DFT results

Task: estimate the HSE06 result for In1 Na3 S4 Si1 (space group #4).
Answer: calculated band gap Eg 3.02 eV